{"formula": "tantalum(IV) sulfide", "sg": "R-3m", "case": "F_S (site 1 of 2), 1 out of 16", "xc": "mBEEF", "remark": "doubtful: it includes the strain energy of another functional's geometry", "substitution energy [eV]": -2.3}
{"formula": "ordered MnAl2.5Ga0.5", "sg": "Cmmm", "xc": "SevenNet-0 (machine-learned potential)", "highest zone-centre vibration of the computed cell [cm⁻¹]": 369.7, "energy of mixing from MnAl3 and MnGa3 in the I4/mmm structure [meV/atom]": -2.605}
{"formula": "Nb2CoIr5", "sg": "I4/mmm", "xc": "HSE06", "volume [Å³/atom]": 14}
{"formula": "Pd5AuCu4", "sg": "Amm2", "xc": "SevenNet-0 (machine-learned potential)", "shear modulus (Hill average) [GPa]": 28.93, "Young's modulus (Hill average) [GPa]": 81.79, "highest zone-centre vibration of the computed cell [cm⁻¹]": 193.6, "Poisson's ratio (Hill average)": 0.413, "longitudinal speed of sound in a polycrystal [km/s]": 4.148, "transverse speed of sound in a polycrystal [km/s]": 1.595}